DFT results

Formula  Theory  Remark  Allen-Feldman thermal conductivity at 300 K [W/(m K)]  Thermal diffusivity at 300 K [mm²/s]
amorphous In₀.₁₇Ge₀.₄Te₀.₄₃  r2SCAN+rVV10  a learned potential made the glass; this method failed its lab check; its conductivities tend to be low  0.179  0.133
amorphous Hf44Zr32Al16Ta8 oxide  r2SCAN+rVV10  a learned potential made the glass; this method failed its lab check; its conductivities tend to be low  0.875  0.348
amorphous B42H23Si23N12 at 1.703 g/cm³  r2SCAN+rVV10  a learned potential made the glass; this method failed its lab check; its conductivities tend to be low  0.533  0.321
amorphous ZrYOx (Zr:Y = 64:36)  r2SCAN+rVV10  a learned potential made the glass; this method failed its lab check; its conductivities tend to be low  1.02  0.409
amorphous Si78Mg22 oxynitride with 78% N  r2SCAN+rVV10  a learned potential made the glass; this method failed its lab check; its conductivities tend to be low  1.29  0.598
amorphous La₀.₈₈Ti₀.₁₂O₁.₅₆  r2SCAN+rVV10  a learned potential made the glass; this method failed its lab check; its conductivities tend to be low  0.755  0.354
amorphous Ge35S50Te15  r2SCAN+rVV10  a learned potential made the glass; this method failed its lab check; its conductivities tend to be low  0.187  0.143
amorphous hafnium lutetium silicon oxynitride (Lu/(Hf+Lu+Si) = 0.09, Si/(Hf+Lu+Si) = 0.06, N/(N+O) = 0.5)  r2SCAN+rVV10  a learned potential made the glass; this method failed its lab check; its conductivities tend to be low  0.762  0.319
amorphous Ge₀.₂₇Si₀.₂Te₀.₅₃  r2SCAN+rVV10  a learned potential made the glass; this method failed its lab check; its conductivities tend to be low  0.138  0.113
amorphous Al73La27 oxynitride with 47% N  r2SCAN+rVV10  a learned potential made the glass; this method failed its lab check; its conductivities tend to be low  0.900  0.415
amorphous Ge₀.₄₄Si₀.₁₃Te₀.₁₃S₀.₃  r2SCAN+rVV10  a learned potential made the glass; this method failed its lab check; its conductivities tend to be low  0.221  0.154
amorphous Si92P8 oxide  r2SCAN+rVV10  a learned potential made the glass; this method failed its lab check; its conductivities tend to be low  0.869  0.537
amorphous Si23Ge11Te66  r2SCAN+rVV10  a learned potential made the glass; this method failed its lab check; its conductivities tend to be low  0.116  0.105
amorphous As₀.₁₃Te₀.₈₇  r2SCAN+rVV10  a learned potential made the glass; this method failed its lab check; its conductivities tend to be low  0.144  0.125
amorphous Sb₀.₃₃Te₀.₃₁Se₀.₃₆  r2SCAN+rVV10  a learned potential made the glass; this method failed its lab check; its conductivities tend to be low  0.171  0.139
amorphous La₀.₅₈Hf₀.₄₂O₁.₇₁  r2SCAN+rVV10  a learned potential made the glass; this method failed its lab check; its conductivities tend to be low  0.742  0.332
amorphous Hf85Al15 oxide  r2SCAN+rVV10  a learned potential made the glass; this method failed its lab check; its conductivities tend to be low  0.830  0.326
amorphous Hf₀.₈₃Lu₀.₁₇O₁.₉₂  r2SCAN+rVV10  a learned potential made the glass; this method failed its lab check; its conductivities tend to be low  0.807  0.321
amorphous Ga₀.₇₉Ge₀.₂₁O₁.₆  r2SCAN+rVV10  a learned potential made the glass; this method failed its lab check; its conductivities tend to be low  0.838  0.340
amorphous Al₀.₃₄Ge₀.₃₁Si₀.₃Sr₀.₀₅O₁.₇₈  r2SCAN+rVV10  a learned potential made the glass; this method failed its lab check; its conductivities tend to be low  0.768  0.383
amorphous Hf42Te58 oxide  r2SCAN+rVV10  a learned potential made the glass; this method failed its lab check; its conductivities tend to be low  0.539  0.257
amorphous Zr₀.₆₇Ti₀.₂₁Hf₀.₁₂O₂  r2SCAN+rVV10  a learned potential made the glass; this method failed its lab check; its conductivities tend to be low  1.02  0.402
amorphous Si42Al34Sr24 oxide  r2SCAN+rVV10  a learned potential made the glass; this method failed its lab check; its conductivities tend to be low  0.752  0.390
amorphous Ge–Sb–Te (22.2 at.% Ge, 22.2 at.% Sb and 55.6 at.% Te)  r2SCAN+rVV10  a learned potential made the glass; this method failed its lab check; its conductivities tend to be low  0.160  0.132